Simulation summary

r²SCAN gives a Ga atom (bonded to 5 O at 1.92 to 2.03 Å) in non-crystalline In-Ga oxide of metal composition In:Ga = 1:5 (non-defective cell, melt-quench realization 6) (remark: such values missed their lab check; a learned potential made the glass; the sign means little, as η is near 1) a quadrupole coupling C_Q of ⁷¹Ga of 16.7 MHz and a field-gradient asymmetry η of 0.93.